Calculated properties

Task: estimate the r2SCAN+rVV10 result for trigonal LiUTe2 (P-3m1, no. 164).
Answer: volume 28.9 Å³/atom